Computed values

compound, space group, case, method, result
ScCrTeO6, P-31c, (10-12) surface, r2SCAN+U, specific surface energy 1.30 J/m2
LaNi2O7Y, "Imma, no. 74", -, r2SCAN+U, formation energy from the elements -2.10 eV per atom
Ga2SiTe, "I-42d, no. 122", -, r2SCAN+rVV10, V/N 25.5 Å^3/atom
GeV2O6, P-1, -, r2SCAN+U, modulus of elasticity in shear 70 GPa; Young's modulus E 182 GPa